Computed values

Calculations on Ni(PF₃)₄* → Ni(PF₃)₃* + PF₃* on the (110) face of NiAl, Al/Ni-terminated, with 1.8 PF₃ nm⁻² preadsorbed (simulation cell of 1.64 nm² in the surface plane) with rev-vdW-DF2 yield a Ni-P bond length in the transition state (breaking bond) of 3.54 Å, a TS imaginary mode frequency with a frozen slab (absolute value) of 38 cm⁻¹, a q_ads(TS), net Bader charge of -0.14 e and a zero-point energy contribution to the forward activation barrier of -0.06 eV.